Calculated properties

compound & symmetry & case & experimental value & method & computed band gap [eV] \\
\hline
stannite Cu2HgSiTe4 & I-42m & - & - & HSE12 & 1.07 \\
CoFe & Pm-3m & (110) surface, 9.9 Å film & bulk CoFe (phase not stated): band gap 0 eV (metallic, no gap) & HSE06 & 0.00 \\